PBEsol+D3 predicts that ZnBeSi2As4 (I-42m) has a formation energy of -0.17 eV/atom.
PET-OMat-S (machine-learned potential) gives TiZrVTe6 (Cm) (remark: doubtful: it includes the strain energy of another functional's geometry) a formation energy of -0.62 eV/atom.
HSE06 predicts that Ni5CoTe8 (F-43m) (remark: doubtful: it includes the strain energy of another functional's geometry) has a formation energy of -0.20 eV/atom.
AM05 predicts that AlMnSc2O6 (R3) (remark: doubtful: it includes the strain energy of another functional's geometry) has a formation energy of -2.89 eV/atom.
PBEsol gives Fe3Ni7 (C2/m) a formation energy of -0.06 eV/atom.
PBEsol gives Pb9SnSi2 (P-4m2) a formation energy of 0.36 eV/atom.
r²SCAN predicts that In4Ag5 (I4/mmm) (remark: doubtful: it includes the strain energy of another functional's geometry) has a formation energy of 0.02 eV/atom.
HSE06 gives Hf4NiP (P4/mcc) a formation energy of -0.66 eV/atom.
MACE-MPA-0 (machine-learned potential) gives Cu2AgI4 (P-42m) a formation energy of -0.34 eV/atom.
HSE06 predicts that VCoGe (I4mm) has a formation energy of 0.04 eV/atom.
r²SCAN gives Ni4Co (I4/m) a formation energy of 0.00 eV/atom.
PBEsol gives Al2Ga2B3Sb7 (R3m) a formation energy of 0.26 eV/atom.